Calculated properties

MgZnO2 in R3m, -1.2% biaxial strain in the (0001) plane by DFT (r2SCAN) -> out-of-plane strain normal to (0001) 0.875 %
orthorhombic zirconium dioxide in Ccce, at the lattice parameters of TiO2 by DFT (PBEsol) -> static dielectric constant ε0 30.7; vs experiment: ZrO2 (phase not stated): static permittivity = 25 (gate dielectric)
orthorhombic MgCd2SnO4 in Amm2 by r2SCAN+D3(BJ) -> calculated Eg^dir 0.853 eV
monoclinic magnesium germanium nitride in P21/c, under biaxial strain of +2% in the (010) plane by RPBE (remark: doubtful) -> hole eff. mass (directional harmonic avg.) 1.001 m₀